| compound | space group | system | functional | remark | result |
|---|---|---|---|---|---|
| a-InZnO (In:Zn = 1:5) | - | O atom (bonded to 4 Zn; 3.19 Å from the defect) at interstitial H (charge -1; as H on metal; nearest metals Zn at 1.7 Å, Zn at 1.9 Å, Zn at 2.3 Å, Zn at 2.6 Å and Zn at 3.1 Å) | HSE06 on r2SCAN geometries | such values missed their lab check; a learned potential made the glass; usually not the lowest form at this charge | electric quadrupole coupling constant C_Q of the O-17 nucleus -2.05 MHz |
| Sc<sub>3</sub>PbC | Pm-3m, cubic | r2SCAN structure | HSE06 | - | ⟨v<sub>F</sub>⟩ 4.18 ×10⁵ m/s |
| the reaction ScI3* + AlCl2* → AlCl2I* + ScI2* on Al/Sc-terminated Al3Sc(111) | - | - | r2SCAN+rVV10//rev-vdW-DF2 | the same calculation in rev-vdW-DF2 missed its lab check; the barrier may be too low, as DFT didn't follow the whole path; a lower minimum lies just before the saddle; the top lies below the separated reactants or products | E<sub>TS</sub> − E<sub>IS</sub>, with the reactants adsorbed separately as the initial state 0.45 eV |
| the reaction BHCl* → BH* + Cl* on W(110) | - | - | rev-vdW-DF2 | - | d(B–Cl) at the transition state for the bond being cleaved 2.19 Å; magnitude of the TS imaginary frequency with the slab atoms held fixed 204 cm^-1; net adsorbate charge at the transition state from Bader analysis -0.98 e; ZPE correction to E<sub>a</sub>,fwd -0.03 eV |
| the product complex of the gas-phase ligand exchange AlH(CH3)2 + Al(C2H5)3 → AlH(C2H5)(CH3) + Al(C2H5)2(CH3) | - | singlet | PBE0-D3(BJ)//ωB97X-D3(BJ) | not checked against measurements | ΔH_298 with respect to the isolated reactants -126.9 kJ/mol |
| single-atom Pd adsorbate on free-standing penta-PdSe<sub>2</sub> monolayer | - | - | rev-vdW-DF2 | - | stable charge state at midgap Fermi level 0.00 e |
| SiHCl* → SiH* + Cl* on Si-terminated TiSi(210) (b < c < a) | - | - | RPBE//rev-vdW-DF2 | - | activation energy from the adsorbed reactant 0.18 eV |
| reaction Cu(Cp)* + O* → Cu* + cyclo[CH(O)CHCHCHCH]* on Cu(111) | - | - | rev-vdW-DF2 | the saddle is only one stage's, and another may be higher; DFT didn't follow the whole path | d(Cu–C) at the transition state for the bond being cleaved 3.12 Å; r(C···O) of the newly forming bond in the transition structure 1.44 Å; magnitude of the TS imaginary frequency with the slab atoms held fixed 43 cm^-1; net adsorbate charge at the transition state from Bader analysis -0.57 e; ZPE correction to E<sub>a</sub>,fwd 0.01 eV |
| the reaction SiH2I2* → SiHI2* + H* on Mo(111) | - | - | r2SCAN+rVV10//rev-vdW-DF2 | not checked against measurements | reaction energy relative to isolated adsorbed species, without coadsorbate interactions -2.56 eV |
| short-circuited Au/o-Hf<sub>0.5</sub>Zr<sub>0.5</sub>O<sub>2</sub>/Au heterostructure (polar Pca2_1 phase, all layers (111)-oriented) | - | 6 cation planes thick, ordered alloy, fcc Au strained to fit the film, abrupt single-domain model, polarization counted from cubic fluorite | r2SCAN+rVV10 | not checked against measurements; the electrode is strained by up to 7.2%; an electrode reconstructed | ratio of the out-of-plane polarization in the middle of the film to that of the bulk 88 % |
| gaseous MoHF | - | name: fluorohydridomolybdenum | ωB97M-V//ωB97X-D3(BJ) | - | ΔE<sub>relax</sub> (cation, neutral geometry → cation geometry) -0.11 eV; energy change of the anion on relaxation from the neutral geometry -0.50 eV |
| second transition state in the aqueous oxidation of the Ga-As bond of GaCl2(H2O)-AsH2 (a cluster model of GaAs) by Br2 | - | 3 further explicit waters, etchant at 1 mol/L, multistep oxidation; at this point: As-O forms, As-Br breaks and H transfer | B3LYP-D4/C-PCM | - | distance between the central Ga and the leaving As 2.499 Å; magnitude of the imaginary vibrational frequency 198 cm^-1 |
| the reaction CH2OH* → CH2* + OH* on Ru(10-11) | - | - | rev-vdW-DF2 | this method missed its lab check | activation energy from the adsorbed reactant 0.47 eV |
| dissociation of adsorbed SiH<sub>2</sub>OC(CH<sub>3</sub>)(CHC(CH<sub>3</sub>)(O)) into acac* and SiH<sub>2</sub>* on Ni(111) | - | acac: acetylacetonate | r2SCAN+rVV10//rev-vdW-DF2 | the same calculation in rev-vdW-DF2 missed its lab check; the saddle has no imaginary mode on a rigid slab | activation energy from the adsorbed reactant 0.50 eV |
| 2H-MoS<sub>2</sub> | - | Co-for-Mo substitution | r2SCAN+rVV10 with HSE06 band edges | less sure for a partly filled d or f shell; a charge may not be stable; this method missed its lab check | transition level ε(+1/0) measured from the VBM 0.06 eV; transition level ε(+1/0) measured down from the CBM 1.42 eV |
| Σ5 (210)[001] symmetric tilt grain boundary in bcc Fe | - | - | r2SCAN | r2SCAN probably overstates its magnetism | smallest Fe-Fe interatomic spacing 2.37 Å |
| MgO | - | Li-for-Mg substitution adjacent to a vacant Mg site, in its lowest form at each charge | HSE06 | the supercell may bias an open shell's anisotropy; a charge isn't stable at this strain; not checked against measurements | change in defect formation energy at +2% biaxial strain in the (001) plane, most favorable orientation, charge state -1, Fermi level at the VBM -151 meV |
| polar orthorhombic (Pca21) ZrO2 with Be on 3.12% of the cation sites and compensating vacancies on 1.56% of the O sites | - | (111) film at 0% biaxial strain, one quasi-random Zr31BeO63 cell, single domain, axis 1 the long one and 3 along the polarization as counted from fluorite | r2SCAN+rVV10 | not checked against measurements | elastic stiffness constant C<sub>11</sub> 346 GPa; elastic stiffness constant C<sub>22</sub> 361 GPa; elastic stiffness constant C<sub>33</sub> 343 GPa; elastic stiffness constant C<sub>23</sub> 113 GPa; elastic stiffness constant C<sub>13</sub> 108 GPa; elastic stiffness constant C<sub>12</sub> 139 GPa |
| reactant complex of the gas-phase reaction CH3C(O)OH + Si(CH3)(OSiH3)3 → CH4 + Si(OSiH3)3(OC(O)(CH3)) | - | singlet; second reactant: a molecular model of a methyl; surface modeled: a low-k organosilicate | ωB97X-D3(BJ) | - | molar entropy at 298 K and 1 bar referenced to the isolated reactants -159.7 J/(mol K); sum of Hirshfeld charges on the atoms of the first reactant 0.01 e |
| CN adsorbate on the Co/Si-terminated CoSi<sub>2</sub>(110) facet | - | - | r2SCAN+rVV10//rev-vdW-DF2 | the same calculation in rev-vdW-DF2 missed its lab check | formation energy w.r.t. CH<sub>4</sub>(g) + NH<sub>3</sub>(g) + H<sub>2</sub>(g) 2.47 eV |
| reaction Rh(acac)(CO)2* + H* → Rh(CO)2* + Hacac* on Al/Rh-terminated RhAl(110) | - | Hacac: acetylacetone (enol), acac: acetylacetonate | rev-vdW-DF2 | this method puts whole depositions too far uphill | reaction energy relative to isolated adsorbed species, without coadsorbate interactions -0.13 eV |
| HfC | Fm-3m, cubic | vacancy-mediated migration of Cu, on Hf's site, paired with a vacancy of Hf | RPBE on r2SCAN geometries | not checked against measurements; a lower path may be missing; activation energies built on it missed their lab check | activation energy for migration in three dimensions 4.87 eV; highest saddle-point energy for solute jumps, relative to the most stable solute–vacancy pair 4.00 eV |
| first transition state in the aqueous cleavage of the Ge-N bond of Ge(OH)3-NHGeH3 (a cluster model of germanium oxynitride) by HF | - | 3 further explicit waters, etchant at 1 mol/L, associative path; at this point: Ge-F forms | ωB97M-V/SMD//B3LYP-D4 | - | Ge(central)–N(leaving) Wiberg index 0.62; IAO atomic charge at the Ge centre 1.74 e; q<sub>IAO</sub>(leaving N) -0.87 e; Wiberg bond index of the forming Ge–F bond 0.12 |
| isolated neutral Ag–Bi atom pair | - | lowest electronic state found, spin-unrestricted | scalar-relativistic r2SCAN | - | number of unpaired electrons (n<sub>α</sub> − n<sub>β</sub>) at r = 1.5 Å 2; number of unpaired electrons (n<sub>α</sub> − n<sub>β</sub>) at r = 1.6 Å 2; number of unpaired electrons (n<sub>α</sub> − n<sub>β</sub>) at r = 1.8 Å 2; number of unpaired electrons (n<sub>α</sub> − n<sub>β</sub>) at r = 2 Å 2; number of unpaired electrons (n<sub>α</sub> − n<sub>β</sub>) at r = 2.2 Å 2; number of unpaired electrons (n<sub>α</sub> − n<sub>β</sub>) at r = 2.4 Å 2 |